Simulation summary

We ran VASP (PBE+U) on Al8Ga27In1N36 containing mercury as an impurity and found that its hole capture barrier ΔE_b is 0.398 eV and its C_n,rad is 0.300 10⁻¹³ cm³/s.
When CH3SH adsorbed on a Sn–Ge dimer of the Ge(100) surface under −3% strain is calculated with PySCF (PBE-D3), the binding energy for molecular adsorption is 0.685 eV, the barrier height for hydrogen transfer is 0.312 eV, the E_b (dissociated molecule) is 1.65 eV and the energy of the intact adsorbate relative to the dissociated state is 0.964 eV.